The reaction O-H* + HfCp(NMe2)3 → O-Hf(C5H5)(NMe2)2* + HNMe2 (HfCp(NMe2)3 = (cyclopentadienyl)tris(dimethylamido)hafnium) at a full inhibitor layer of butyltrihydroxysilane (bound by Si(nBu)(OH)3 + H* → SiC4H11O2* + H2O; 2.8 per nm²), less one molecule per cell, on a-SiO2 (4.1 OH/nm²) (10 Pa gas pressure, 1.45 nm² cell) was studied in transition-state theory on rev-vdW-DF2//r²SCAN+rVV10 (remark: not checked against measurements; one patch of a glass that a learned potential made; the slab has a lower form; with estimated vibrations), where its log10(net TOF / s⁻¹) at 150 °C, without competing reactions equals 3.9, its log10(net TOF / s⁻¹) at 250 °C, without competing reactions equals 2.5 and its log10(net TOF / s⁻¹) at 350 °C, without competing reactions equals 1.2.
Within transition-state theory on r²SCAN+rVV10, the reaction Si-H* + Hf(MeCp)2Me(OMe) → Si-Hf(MeCp)2Me* + MeOH (Hf(MeCp)2Me(OMe) = methoxo(methyl)bis(methylcyclopentadienyl)hafnium) on Si(100)-(2×1):H with one H per dimer atom (10 Pa gas pressure, 1.18 nm² cell) (remark: this method missed its lab check on sticking probabilities; a lower path may exist; the saddle may be that of another motion; with estimated vibrations) is found to have a log10(net TOF / s⁻¹) at 150 °C, without competing reactions of -14.0, a log10(net TOF / s⁻¹) at 250 °C, without competing reactions of -11.9, a log10(net TOF / s⁻¹) at 350 °C, without competing reactions of -10.5 and a log10(net TOF / s⁻¹) at 450 °C, without competing reactions of -9.5.
Within transition-state theory on optB88-vdW//r²SCAN+rVV10, the reaction [C2H5S]* + Ru(EtCp)2 → EtCp* + [C2H5S]Ru(EtCp) (Ru(EtCp)2 = bis(ethylcyclopentadienyl)ruthenium) at a full inhibitor layer of ethanethiol (bound by EtSH → C2H5S* + ½ H2; 6.3 per nm²) on bare Ru(0001) (1.57 nm² cell, gas at 10 Pa) (remark: not checked against measurements; a structure isn't fully relaxed; an inhibitor lifts off the surface, over an unknown barrier; from a constrained structure, not a true saddle; the final products' energy is unknown; with estimated vibrations) is found to have a log10(net TOF / s⁻¹) at 150 °C, without competing reactions of -55.1, a log10(net TOF / s⁻¹) at 250 °C, without competing reactions of -44.9 and a log10(net TOF / s⁻¹) at 350 °C, without competing reactions of -37.9.
The reaction [C2H3O2]* + Ru(tmm)(CO)3 → [C2H3O2]Ru(tmm)(CO)2* + CO (Ru(tmm)(CO)3 = tricarbonyl(trimethylenemethane)ruthenium) at a full inhibitor layer of acetic acid (bound by AcOH + OH* → C2H3O2* + H2O; 5.4 per nm²) on a-Al2O3 (7.2 OH/nm²) (10 Pa gas pressure, 1.11 nm² cell) was studied in transition-state theory on optB88-vdW//r²SCAN+rVV10 (remark: not checked against measurements; an unconfirmed saddle; one patch of a glass that a learned potential made; the reference layer relaxed to a lower form; the slab has a lower form; with estimated vibrations), where its log10(net TOF / s⁻¹) at 150 °C, without competing reactions equals -13.7, its log10(net TOF / s⁻¹) at 250 °C, without competing reactions equals -11.4 and its log10(net TOF / s⁻¹) at 350 °C, without competing reactions equals -9.9.